Calculated properties

transition-state theory on optB88-vdW//r2SCAN+rVV10 predicts that the reaction AlEt3 → C6H14Al* + H* (by C-H scission; AlEt3 = triethylaluminium) at a full inhibitor layer of butanethiol (bound by BuSH → C4H9S* + ½ H2; 5.9 per nm²), less one molecule per cell, on bare (110) face of molybdenum (surface cell area 1.54 nm², p = 10 Pa) (remark: not checked against measurements; an unconfirmed saddle; assumes that the H is carried off; the inhibitors move aside, over an unknown barrier; the top may be a constrained point on the way into the layer; with estimated vibrations) has a log10 of the site-normalized net reaction rate in s⁻¹ at 150 °C, with competing channels neglected of -18.4, a log10 of the site-normalized net reaction rate in s⁻¹ at 250 °C, with competing channels neglected of -15.5 and a log10 of the site-normalized net reaction rate in s⁻¹ at 350 °C, with competing channels neglected of -13.4.
transition-state theory on rev-vdW-DF2//r2SCAN+rVV10 gives the reaction Ru(EtCp)(dmpd) → Ru(dmpd)* + EtCp* (Ru(EtCp)(dmpd) = (2,4-dimethylpentadienyl)(ethylcyclopentadienyl)ruthenium) at a full inhibitor layer of butanal (bound by butanal → C4H7O* + ½ H2; 5.6 per nm²), less one molecule per cell, on bare TiN(100) surface (surface cell area 1.78 nm², p = 10 Pa) (remark: not checked against measurements; a structure isn't fully relaxed; a surface atom is drawn up, over an unknown barrier; from a constrained structure, not a true saddle; its electronic state is in doubt; the final products' energy is unknown; with estimated vibrations) a log10 of the site-normalized net reaction rate in s⁻¹ at 150 °C, with competing channels neglected of -77.9, a log10 of the site-normalized net reaction rate in s⁻¹ at 250 °C, with competing channels neglected of -63.2 and a log10 of the site-normalized net reaction rate in s⁻¹ at 350 °C, with competing channels neglected of -53.3.
transition-state theory on r2SCAN+rVV10 predicts that the reaction [S]* + Mo(C6H6)2 → [S]Mo(C6H6)* + C6H6 at a full inhibitor layer of butanethiol (bound by BuSH → C4H9* + S* + ½ H2; 2.7 per nm²) on bare (110) face of tungsten (surface cell area 1.48 nm², p = 10 Pa) (remark: not checked against measurements; a structure isn't fully relaxed; an unconfirmed saddle; with estimated vibrations) has a log10 of the site-normalized net reaction rate in s⁻¹ at 150 °C, with competing channels neglected of -18.4, a log10 of the site-normalized net reaction rate in s⁻¹ at 250 °C, with competing channels neglected of -15.0 and a log10 of the site-normalized net reaction rate in s⁻¹ at 350 °C, with competing channels neglected of -12.7.
transition-state theory on r2SCAN+rVV10 predicts that the reaction N-H* + Ru(EtCp)(NC4H4) → N-Ru(EtCp)* + pyrrole (Ru(EtCp)(NC4H4) = (ethylcyclopentadienyl)(pyrrolyl)ruthenium) on non-crystalline Si₃N₄ with 4.3 surface NH₂ and 4.3 surface NH per square nanometer (surface cell area 1.16 nm², p = 10 Pa) (remark: this method missed its lab check on sticking probabilities; its edge-sharing tetrahedra may be unusually reactive; one patch of a glass that a learned potential made; the slab has a lower form) has a log10 of the site-normalized net reaction rate in s⁻¹ at 150 °C, with competing channels neglected of -14.2, a log10 of the site-normalized net reaction rate in s⁻¹ at 250 °C, with competing channels neglected of -10.8, a log10 of the site-normalized net reaction rate in s⁻¹ at 350 °C, with competing channels neglected of -8.4 and a log10 of the site-normalized net reaction rate in s⁻¹ at 450 °C, with competing channels neglected of -6.8.
transition-state theory on HSE06-D3(BJ)//r2SCAN+rVV10 predicts that the reaction O-H* + MoF6 → O-MoF5* + HF on 4H-SiC(0001), with one OH on each top Si atom (0.98 nm² cell, gas at 10 Pa) (remark: r2SCAN+rVV10 missed its lab check on sticking probabilities; a higher saddle may lie on the way; an electron probably moves on adsorption; its electronic state is in doubt; on the hexagonally stacked one of this polytype's two terraces) has a log10 of the site-normalized net reaction rate in s⁻¹ at 150 °C, with competing channels neglected of -0.3, a log10 of the site-normalized net reaction rate in s⁻¹ at 250 °C, with competing channels neglected of -0.5, a log10 of the site-normalized net reaction rate in s⁻¹ at 350 °C, with competing channels neglected of -0.5 and a log10 of the site-normalized net reaction rate in s⁻¹ at 450 °C, with competing channels neglected of -0.5.
transition-state theory on optB88-vdW//r2SCAN+rVV10 predicts that the reaction H2 → H* + H* on bare TiC(100) surface (surface cell area 1.21 nm², p = 10 Pa) (remark: r2SCAN+rVV10 missed its lab check on barriers; the product can fall back, so it assumes a further step that takes 1 s) has a log10 of the site-normalized net reaction rate in s⁻¹ at 150 °C, with competing channels neglected of -5.9, a log10 of the site-normalized net reaction rate in s⁻¹ at 250 °C, with competing channels neglected of -4.3, a log10 of the site-normalized net reaction rate in s⁻¹ at 350 °C, with competing channels neglected of -3.8 and a log10 of the site-normalized net reaction rate in s⁻¹ at 450 °C, with competing channels neglected of -4.4.
transition-state theory on r2SCAN+rVV10 gives the reaction Hf(NMe2)4 → Hf(NMe2)3* + NMe2* (Hf(NMe2)4 = tetrakis(dimethylamido)hafnium) at a full inhibitor layer of butyl(dimethylamino)dimethylsilane (bound by SiMe2(nBu)(NMe2) → SiC8H20N* + ½ H2; 1.3 per nm²) on bare (111) face of copper (surface cell area 1.48 nm², p = 10 Pa) (remark: not checked against measurements; an unconfirmed saddle; the inhibitors move aside, over an unknown barrier; the product can fall back, so it assumes a further step that takes 1 s; with estimated vibrations) a log10 of the site-normalized net reaction rate in s⁻¹ at 150 °C, with competing channels neglected of -22.1, a log10 of the site-normalized net reaction rate in s⁻¹ at 250 °C, with competing channels neglected of -21.4 and a log10 of the site-normalized net reaction rate in s⁻¹ at 350 °C, with competing channels neglected of -20.9.
transition-state theory on r2SCAN+rVV10 gives the reaction [C2H5S]* + Hf(NMe2)4 → NMe2* + [C2H5S]Hf(NMe2)3 (Hf(NMe2)4 = tetrakis(dimethylamido)hafnium) at a full inhibitor layer of ethanethiol (bound by EtSH → C2H5S* + ½ H2; 6.3 per nm²), less one molecule per cell, on bare (0001) face of ruthenium (surface cell area 1.57 nm², p = 10 Pa) (remark: not checked against measurements; from a constrained structure, not a true saddle; the final products' energy is unknown; with estimated vibrations) a log10 of the site-normalized net reaction rate in s⁻¹ at 150 °C, with competing channels neglected of -37.4, a log10 of the site-normalized net reaction rate in s⁻¹ at 250 °C, with competing channels neglected of -31.5 and a log10 of the site-normalized net reaction rate in s⁻¹ at 350 °C, with competing channels neglected of -27.5.
transition-state theory on ωB97M-V//r2SCAN+rVV10 predicts that the reaction O-H* + MoO2Cl2 → O-MoO2Cl* + HCl at a full inhibitor layer of butyltrihydroxysilane (bound by Si(nBu)(OH)3 + H* → SiC4H11O2* + H2O; 2.8 per nm²), less one molecule per cell, on amorphous SiO₂ surface bearing 4.1 OH groups per nm² (surface cell area 1.45 nm², p = 10 Pa) (remark: not checked against measurements; one patch of a glass that a learned potential made; the slab has a lower form; with estimated vibrations) has a log10 of the site-normalized net reaction rate in s⁻¹ at 250 °C, with competing channels neglected of 3.5, a log10 of the site-normalized net reaction rate in s⁻¹ at 400 °C, with competing channels neglected of 2.5 and a log10 of the site-normalized net reaction rate in s⁻¹ at 550 °C, with competing channels neglected of 1.8.
transition-state theory on ωB97M-V//r2SCAN+rVV10 gives the reaction O-H* + Hf(NMe2)4 → O-Hf(NMe2)3* + HNMe2 (Hf(NMe2)4 = tetrakis(dimethylamido)hafnium) at a full inhibitor layer of bis(dimethylamino)dimethylsilane (bound by SiMe2(NMe2)2 + H* → SiC4H12N* + C2H7N; 1.8 per nm²) on amorphous Al₂O₃ surface bearing 7.2 OH groups per nm² (surface cell area 1.11 nm², p = 10 Pa) (remark: not checked against measurements; one patch of a glass that a learned potential made; the slab has a lower form; the top may be a constrained point on the way into the layer; with estimated vibrations) a log10 of the site-normalized net reaction rate in s⁻¹ at 150 °C, with competing channels neglected of -1.4, a log10 of the site-normalized net reaction rate in s⁻¹ at 250 °C, with competing channels neglected of -2.5 and a log10 of the site-normalized net reaction rate in s⁻¹ at 350 °C, with competing channels neglected of -3.2.
transition-state theory on optB88-vdW//r2SCAN+rVV10 gives the reaction O-H* + Ru(tmm)(CO)3 → O-Ru(CO)3(tmm·H)* (Ru(tmm)(CO)3 = tricarbonyl(trimethylenemethane)ruthenium) at a full inhibitor layer of acetic acid (bound by AcOH + OH* → C2H3O2* + H2O; 3.9 per nm²), less one molecule per cell, on amorphous Ta₂O₅ surface bearing 4.7 OH groups per nm² (surface cell area 1.27 nm², p = 10 Pa) (remark: not checked against measurements; one patch of a glass that a learned potential made; the product can fall back, so it assumes a further step that takes 1 s; the slab has a lower form; with estimated vibrations) a log10 of the site-normalized net reaction rate in s⁻¹ at 150 °C, with competing channels neglected of -5.0, a log10 of the site-normalized net reaction rate in s⁻¹ at 250 °C, with competing channels neglected of -5.3 and a log10 of the site-normalized net reaction rate in s⁻¹ at 350 °C, with competing channels neglected of -6.7.
transition-state theory on ωB97M-V//r2SCAN+rVV10 predicts that the reaction O-[C3H9Si]* + HfCp(NMe2)3 → O-Hf(C5H5)(NMe2)2* + [C3H9Si]NMe2 (HfCp(NMe2)3 = (cyclopentadienyl)tris(dimethylamido)hafnium) at a full inhibitor layer of (dimethylamino)trimethylsilane (bound by SiMe3(NMe2) + H* → SiC3H9* + C2H7N; 2.5 per nm²), less one molecule per cell, on amorphous HfO₂ surface bearing 6.7 OH groups per nm² (surface cell area 1.19 nm², p = 10 Pa) (remark: not checked against measurements; from a constrained structure, not a true saddle; one patch of a glass that a learned potential made; other bonds change too; the true top may be higher; with estimated vibrations) has a log10 of the site-normalized net reaction rate in s⁻¹ at 150 °C, with competing channels neglected of -11.9, a log10 of the site-normalized net reaction rate in s⁻¹ at 250 °C, with competing channels neglected of -10.5 and a log10 of the site-normalized net reaction rate in s⁻¹ at 350 °C, with competing channels neglected of -9.6.
transition-state theory on r2SCAN+rVV10 predicts that the reaction O-[C4H12NSi]* + Ti(NMe2)4 → O-Ti(NMe2)3* + [C4H12NSi]NMe2* (Ti(NMe2)4 = tetrakis(dimethylamido)titanium) at a full inhibitor layer of bis(dimethylamino)dimethylsilane (bound by SiMe2(NMe2)2 + H* → SiC4H12N* + C2H7N; 2.0 per nm²) on amorphous TiO₂ surface bearing 4.1 OH groups per nm² (surface cell area 1.46 nm², p = 10 Pa) (remark: not checked against measurements; from a constrained structure, not a true saddle; one patch of a glass that a learned potential made; the product can fall back, so it assumes a further step that takes 1 s; the true top may be higher; with estimated vibrations) has a log10 of the site-normalized net reaction rate in s⁻¹ at 150 °C, with competing channels neglected of -16.2, a log10 of the site-normalized net reaction rate in s⁻¹ at 250 °C, with competing channels neglected of -16.8 and a log10 of the site-normalized net reaction rate in s⁻¹ at 350 °C, with competing channels neglected of -17.2.
transition-state theory on optB88-vdW//r2SCAN+rVV10 gives the reaction OH* + EtOH → OEt* + H2O (EtOH = ethanol) on amorphous WO₃ with 4.1 OH/nm² (model of the native oxide on W) (surface cell area 1.46 nm², p = 10 Pa) (remark: r2SCAN+rVV10 missed its lab check on sticking probabilities; one patch of a glass that a learned potential made) a log10 of the site-normalized net reaction rate in s⁻¹ at 150 °C, with competing channels neglected of -5.3, a log10 of the site-normalized net reaction rate in s⁻¹ at 250 °C, with competing channels neglected of -4.4, a log10 of the site-normalized net reaction rate in s⁻¹ at 350 °C, with competing channels neglected of -3.8 and a log10 of the site-normalized net reaction rate in s⁻¹ at 450 °C, with competing channels neglected of -3.3.
transition-state theory on optB88-vdW//r2SCAN+rVV10 gives the reaction AsH3 → AsH2* + H* (with the H going to the surface's N or O, opening one of the surface's Si-N bonds) on amorphous Si₂N₂O with surface coverages of 1.7 nm⁻² for NH₂, 3.4 nm⁻² for OH and 3.4 nm⁻² for NH (surface cell area 1.18 nm², p = 10 Pa) (remark: r2SCAN+rVV10 missed its lab check on sticking probabilities; its edge-sharing tetrahedra may be unusually reactive; one patch of a glass that a learned potential made; the product can fall back, so it assumes a further step that takes 1 s; the slab has a lower form) a log10 of the site-normalized net reaction rate in s⁻¹ at 150 °C, with competing channels neglected of -17.6, a log10 of the site-normalized net reaction rate in s⁻¹ at 250 °C, with competing channels neglected of -14.1, a log10 of the site-normalized net reaction rate in s⁻¹ at 350 °C, with competing channels neglected of -11.8 and a log10 of the site-normalized net reaction rate in s⁻¹ at 450 °C, with competing channels neglected of -11.4.
transition-state theory on optB88-vdW//r2SCAN+rVV10 predicts that the reaction HfCl4 → HfCl3* + Cl* on clean (001) surface of C54-type TiSi₂ (surface cell area 1.57 nm², p = 10 Pa) (remark: r2SCAN+rVV10 missed its lab check on sticking probabilities; an unconfirmed saddle; other bonds change too; the product can fall back, so it assumes a further step that takes 1 s; the product is barely a minimum; the saddle may be that of another motion; the slab has a lower form; with estimated vibrations) has a log10 of the site-normalized net reaction rate in s⁻¹ at 150 °C, with competing channels neglected of -0.6, a log10 of the site-normalized net reaction rate in s⁻¹ at 250 °C, with competing channels neglected of -0.4, a log10 of the site-normalized net reaction rate in s⁻¹ at 350 °C, with competing channels neglected of -0.3 and a log10 of the site-normalized net reaction rate in s⁻¹ at 450 °C, with competing channels neglected of -0.2.
transition-state theory on rev-vdW-DF2//r2SCAN+rVV10 gives the reaction AlMe2(OiPr) → AlCH3* + CH3* + C3H7O* (in which further bonds part too; AlMe2(OiPr) = isopropoxodimethylaluminium) on bare Co(0001) (0.84 nm² cell, gas at 10 Pa) (remark: this method missed its lab check on sticking probabilities; a higher saddle may lie on the way; a lower path may exist; other bonds change too; the product can fall back, so it assumes a further step that takes 1 s; with estimated vibrations) a log10 of the site-normalized net reaction rate in s⁻¹ at 150 °C, with competing channels neglected of 1.2, a log10 of the site-normalized net reaction rate in s⁻¹ at 250 °C, with competing channels neglected of 0.6, a log10 of the site-normalized net reaction rate in s⁻¹ at 350 °C, with competing channels neglected of -1.5 and a log10 of the site-normalized net reaction rate in s⁻¹ at 450 °C, with competing channels neglected of -3.4.
transition-state theory on HSE06-D3(BJ)//r2SCAN+rVV10 predicts that the reaction Ru(dmpd)2 → Ru(dmpd)* + dmpd* (Ru(dmpd)2 = bis(2,4-dimethylpentadienyl)ruthenium) on amorphous MoO₃ with 4.1 × 10¹⁴ OH/cm² (model of Mo native oxide) (surface cell area 1.46 nm², p = 10 Pa) (remark: r2SCAN+rVV10 missed its lab check on sticking probabilities; a structure isn't fully relaxed; from a constrained structure, not a true saddle; includes a surface proton's move; its electronic state is in doubt; one patch of a glass that a learned potential made; the product can fall back, so it assumes a further step that takes 1 s; with estimated vibrations) has a log10 of the site-normalized net reaction rate in s⁻¹ at 150 °C, with competing channels neglected of -19.0, a log10 of the site-normalized net reaction rate in s⁻¹ at 250 °C, with competing channels neglected of -18.9, a log10 of the site-normalized net reaction rate in s⁻¹ at 350 °C, with competing channels neglected of -18.8 and a log10 of the site-normalized net reaction rate in s⁻¹ at 450 °C, with competing channels neglected of -18.7.